Relaxed structures from a DFT study of the B20 CoSi(001) / one sheet of graphene / B20 CoSi(001) junction

They can include metastable forms and reference structures, such as a clean host or a free molecule. Learned potentials proposed many of the starting structures, and made any amorphous part.

One of the parted halves (40 Co and 40 Si atoms), relaxed in r2SCAN+rVV10 with the first 32 atoms held:
80
Lattice="8.7998 0 0 0.1702 8.7965 0 0 0 39" pbc="T T F"
Si 0.068 0.872 6.549
Si 4.468 0.872 6.549
Co 0.981 3.114 6.5
Co 5.381 3.114 6.5
Si 0.153 5.27 6.549
Si 4.553 5.27 6.549
Co 1.066 7.512 6.5
Co 5.466 7.512 6.5
Co 2.22 0.921 7.409
Co 6.62 0.921 7.409
Si 3.131 3.069 7.367
Si 7.531 3.069 7.367
Co 2.305 5.32 7.409
Co 6.705 5.32 7.409
Si 3.216 7.467 7.367
Si 7.616 7.467 7.367
Co 4.397 0.003 8.678
Co 8.797 0.003 8.678
Si 0.91 2.245 8.727
Si 5.31 2.245 8.727
Co 4.482 4.402 8.678
Co 8.882 4.402 8.678
Si 0.995 6.644 8.727
Si 5.395 6.644 8.727
Si 2.247 0.048 9.545
Si 6.647 0.048 9.545
Si 2.332 4.447 9.545
Si 6.732 4.447 9.545
Co 3.158 2.196 9.587
Co 7.558 2.196 9.587
Co 3.243 6.594 9.587
Co 7.643 6.594 9.587
Si 0.068 0.868 10.913
Si 4.468 0.868 10.913
Co 0.98 3.109 10.864
Co 5.38 3.109 10.864
Si 0.153 5.266 10.913
Si 4.553 5.266 10.913
Co 1.065 7.507 10.864
Co 5.465 7.507 10.864
Si 3.129 3.069 11.721
Si 7.529 3.069 11.721
Si 3.214 7.467 11.721
Si 7.614 7.468 11.721
Co 2.22 0.918 11.758
Co 6.62 0.918 11.758
Co 2.305 5.316 11.758
Co 6.705 5.316 11.758
Co 4.381 0 13.041
Co 8.781 0 13.04
Co 4.466 4.398 13.041
Co 8.866 4.398 13.041
Si 0.909 2.234 13.103
Si 5.309 2.234 13.103
Si 0.994 6.632 13.103
Si 5.394 6.632 13.103
Si 2.24 0.052 13.906
Si 6.64 0.052 13.905
Co 3.165 2.208 13.914
Co 7.565 2.208 13.914
Si 2.325 4.451 13.906
Si 6.724 4.451 13.906
Co 3.25 6.606 13.914
Co 7.65 6.606 13.914
Co 0.94 3.129 15.195
Co 5.34 3.129 15.195
Co 1.025 7.527 15.195
Co 5.425 7.527 15.195
Si 0.049 0.897 15.422
Si 4.449 0.897 15.423
Si 0.134 5.295 15.423
Si 4.534 5.295 15.423
Co 2.245 0.952 15.981
Co 6.644 0.952 15.981
Si 3.102 3.156 16.026
Si 7.502 3.156 16.026
Co 2.329 5.351 15.981
Co 6.729 5.351 15.981
Si 3.187 7.554 16.026
Si 7.587 7.554 16.026

One of the parted halves (40 Co and 40 Si atoms), relaxed in r2SCAN+rVV10 with the first 32 atoms held:
80
Lattice="8.7998 0 0 0.1702 8.7965 0 0 0 39" pbc="T T F"
Si 0.068 0.872 6.549
Si 4.468 0.872 6.549
Co 0.981 3.114 6.5
Co 5.381 3.114 6.5
Si 0.153 5.27 6.549
Si 4.553 5.27 6.549
Co 1.066 7.512 6.5
Co 5.466 7.512 6.5
Co 2.22 0.921 7.409
Co 6.62 0.921 7.409
Si 3.131 3.069 7.367
Si 7.531 3.069 7.367
Co 2.305 5.32 7.409
Co 6.705 5.32 7.409
Si 3.216 7.467 7.367
Si 7.616 7.467 7.367
Co 4.397 0.003 8.678
Co 8.797 0.003 8.678
Si 0.91 2.245 8.727
Si 5.31 2.245 8.727
Co 4.482 4.402 8.678
Co 8.882 4.402 8.678
Si 0.995 6.644 8.727
Si 5.395 6.644 8.727
Si 2.247 0.048 9.545
Si 6.647 0.048 9.545
Si 2.332 4.447 9.545
Si 6.732 4.447 9.545
Co 3.158 2.196 9.587
Co 7.558 2.196 9.587
Co 3.243 6.594 9.587
Co 7.643 6.594 9.587
Si 0.071 0.875 10.926
Si 4.471 0.875 10.926
Co 0.986 3.117 10.866
Co 5.385 3.117 10.866
Si 0.156 5.273 10.926
Si 4.556 5.273 10.926
Co 1.071 7.515 10.866
Co 5.471 7.515 10.866
Si 3.131 3.073 11.729
Si 7.531 3.073 11.729
Si 3.217 7.471 11.729
Si 7.617 7.471 11.729
Co 2.223 0.925 11.775
Co 6.622 0.925 11.775
Co 2.308 5.323 11.775
Co 6.707 5.323 11.775
Si 0.922 2.238 13.121
Si 5.322 2.238 13.121
Co 4.468 4.39 13.052
Co 8.868 4.39 13.052
Si 1.007 6.637 13.121
Si 5.407 6.637 13.121
Co 4.553 8.789 13.052
Co 8.953 8.789 13.052
Si 2.252 0.054 13.93
Si 6.652 0.054 13.93
Co 3.181 2.212 13.936
Co 7.58 2.212 13.935
Si 2.337 4.452 13.93
Si 6.737 4.453 13.93
Co 3.265 6.61 13.936
Co 7.665 6.61 13.935
Co 0.953 3.153 15.208
Co 5.353 3.153 15.208
Co 1.038 7.551 15.208
Co 5.438 7.552 15.208
Si 0.033 0.913 15.478
Si 4.433 0.913 15.479
Si 0.117 5.311 15.479
Si 4.518 5.311 15.48
Co 2.236 0.97 16.041
Co 6.636 0.971 16.041
Co 2.321 5.369 16.041
Co 6.721 5.369 16.041
Si 3.101 3.142 16.092
Si 7.501 3.142 16.091
Si 3.186 7.54 16.092
Si 7.586 7.54 16.092

One of the parted halves (30 C, 40 Co and 40 Si atoms), relaxed in r2SCAN+rVV10 with the first 32 atoms held:
110
Lattice="8.7998 0 0 0.1702 8.7965 0 0 0 39" pbc="T T F"
Co 3.181 1.948 29.016
Co 7.581 1.948 29.016
Co 3.266 6.346 29.016
Co 7.666 6.346 29.016
Si 2.353 4.104 29.065
Si 6.753 4.104 29.065
Si 2.438 8.502 29.065
Si 6.838 8.502 29.065
Si 0.931 1.902 29.882
Si 5.331 1.902 29.882
Co 0.105 4.153 29.924
Co 4.505 4.153 29.924
Si 1.016 6.301 29.882
Si 5.416 6.301 29.882
Co 0.19 8.552 29.924
Co 4.59 8.552 29.924
Si 3.11 1.079 31.243
Si 7.51 1.079 31.243
Co 2.282 3.235 31.194
Co 6.682 3.235 31.194
Si 3.195 5.477 31.243
Si 7.595 5.477 31.243
Co 2.367 7.633 31.194
Co 6.767 7.633 31.194
Co 0.958 1.029 32.102
Co 5.358 1.029 32.102
Si 0.132 3.28 32.06
Si 4.532 3.28 32.06
Co 1.043 5.428 32.102
Co 5.443 5.428 32.102
Si 0.217 7.678 32.06
Si 4.617 7.678 32.06
C 8.519 0.329 19.363
C 3.435 0.521 19.365
C 2.076 0.915 19.362
C 5.792 1.107 19.369
C 4.435 1.501 19.374
C 8.152 1.694 19.368
C 6.792 2.086 19.382
C 1.708 2.28 19.378
C 0.35 2.674 19.368
C 4.068 2.866 19.389
C 2.708 3.261 19.395
C 6.424 3.453 19.394
C 5.065 3.846 19.392
C 8.783 4.039 19.361
C 7.425 4.433 19.366
C 2.339 4.627 19.38
C 0.982 5.02 19.366
C 4.699 5.212 19.383
C 3.34 5.606 19.382
C 7.056 5.798 19.352
C 5.698 6.191 19.366
C 0.614 6.385 19.368
C 8.057 6.778 19.352
C 2.974 6.973 19.387
C 1.614 7.366 19.388
C 5.33 7.557 19.365
C 3.973 7.952 19.369
C 7.69 8.144 19.36
C 6.33 8.538 19.363
C 1.247 8.733 19.369
Si 3.086 0.972 22.606
Si 7.488 0.983 22.614
Co 2.325 3.19 22.607
Co 6.719 3.199 22.615
Si 3.17 5.369 22.611
Si 7.568 5.377 22.615
Co 2.409 7.584 22.614
Co 6.812 7.602 22.621
Si 0.129 3.258 23.186
Si 4.528 3.262 23.191
Si 0.218 7.66 23.203
Si 4.616 7.663 23.201
Co 0.921 1.022 23.406
Co 5.318 1.024 23.405
Co 1.003 5.419 23.402
Co 5.402 5.425 23.403
Co 3.188 1.932 24.692
Co 7.587 1.936 24.696
Si 2.342 4.09 24.704
Si 6.742 4.095 24.707
Co 3.272 6.329 24.694
Co 7.672 6.332 24.697
Si 2.43 8.49 24.706
Si 6.83 8.495 24.71
Si 0.931 1.912 25.512
Si 5.33 1.913 25.512
Si 1.016 6.308 25.512
Si 5.415 6.31 25.514
Co 0.093 4.154 25.559
Co 4.492 4.154 25.558
Co 0.18 8.553 25.56
Co 4.578 8.553 25.559
Co 2.28 3.239 26.847
Co 6.679 3.24 26.847
Co 2.365 7.637 26.847
Co 6.764 7.638 26.848
Si 3.105 1.077 26.889
Si 7.506 1.077 26.89
Si 3.19 5.474 26.889
Si 7.591 5.475 26.89
Co 0.954 1.034 27.739
Co 5.353 1.034 27.739
Si 0.13 3.284 27.697
Si 4.53 3.284 27.697
Co 1.039 5.432 27.739
Co 5.438 5.432 27.739
Si 0.216 7.682 27.698
Si 4.615 7.683 27.698

One of the parted halves (30 C, 40 Co and 40 Si atoms), relaxed in r2SCAN+rVV10 with the first 32 atoms held:
110
Lattice="8.7998 0 0 0.1702 8.7965 0 0 0 39" pbc="T T F"
Co 3.181 1.948 29.016
Co 7.581 1.948 29.016
Co 3.266 6.346 29.016
Co 7.666 6.346 29.016
Si 2.353 4.104 29.065
Si 6.753 4.104 29.065
Si 2.438 8.502 29.065
Si 6.838 8.502 29.065
Si 0.931 1.902 29.882
Si 5.331 1.902 29.882
Co 0.105 4.153 29.924
Co 4.505 4.153 29.924
Si 1.016 6.301 29.882
Si 5.416 6.301 29.882
Co 0.19 8.552 29.924
Co 4.59 8.552 29.924
Si 3.11 1.079 31.243
Si 7.51 1.079 31.243
Co 2.282 3.235 31.194
Co 6.682 3.235 31.194
Si 3.195 5.477 31.243
Si 7.595 5.477 31.243
Co 2.367 7.633 31.194
Co 6.767 7.633 31.194
Co 0.958 1.029 32.102
Co 5.358 1.029 32.102
Si 0.132 3.28 32.06
Si 4.532 3.28 32.06
Co 1.043 5.428 32.102
Co 5.443 5.428 32.102
Si 0.217 7.678 32.06
Si 4.617 7.678 32.06
C 2.297 0.319 19.216
C 6.014 0.512 19.236
C 4.656 0.906 19.231
C 8.372 1.097 19.231
C 7.013 1.491 19.234
C 1.929 1.684 19.215
C 0.571 2.078 19.223
C 4.288 2.271 19.232
C 2.929 2.664 19.224
C 6.646 2.857 19.242
C 5.286 3.251 19.242
C 0.204 3.443 19.225
C 7.646 3.837 19.23
C 2.562 4.03 19.226
C 1.203 4.424 19.224
C 4.92 4.617 19.231
C 3.562 5.011 19.225
C 7.278 5.203 19.222
C 5.919 5.597 19.225
C 0.836 5.789 19.225
C 8.278 6.183 19.224
C 3.195 6.377 19.219
C 1.836 6.769 19.226
C 5.552 6.962 19.234
C 4.194 7.357 19.22
C 7.912 7.548 19.236
C 6.552 7.943 19.245
C 1.469 8.135 19.228
C 8.91 8.528 19.232
C 3.827 8.722 19.22
Si 3.085 0.981 22.545
Si 7.486 0.991 22.54
Si 3.171 5.384 22.543
Si 7.568 5.389 22.538
Co 2.314 3.178 22.565
Co 6.71 3.18 22.561
Co 2.389 7.574 22.57
Co 6.792 7.583 22.557
Si 0.11 3.245 23.126
Si 4.512 3.247 23.135
Si 0.191 7.644 23.133
Si 4.593 7.645 23.136
Co 0.93 1 23.392
Co 5.33 1.001 23.392
Co 1.014 5.396 23.389
Co 5.416 5.401 23.39
Co 3.202 1.927 24.673
Co 7.602 1.929 24.671
Si 2.359 4.092 24.68
Si 6.759 4.094 24.678
Co 3.286 6.325 24.674
Co 7.685 6.328 24.67
Si 2.443 8.491 24.683
Si 6.843 8.493 24.679
Si 0.943 1.909 25.488
Si 5.343 1.909 25.489
Co 0.098 4.162 25.547
Co 4.499 4.162 25.547
Si 1.028 6.306 25.488
Si 5.428 6.307 25.49
Co 0.183 8.56 25.547
Co 4.584 8.56 25.548
Co 2.279 3.235 26.829
Co 6.68 3.235 26.827
Co 2.365 7.633 26.829
Co 6.765 7.633 26.828
Si 3.109 1.074 26.88
Si 7.509 1.075 26.879
Si 3.194 5.472 26.88
Si 7.594 5.473 26.879
Co 0.958 1.026 27.733
Co 5.358 1.026 27.733
Si 0.131 3.277 27.684
Si 4.532 3.277 27.684
Co 1.043 5.424 27.732
Co 5.443 5.423 27.733
Si 0.217 7.675 27.684
Si 4.617 7.675 27.684
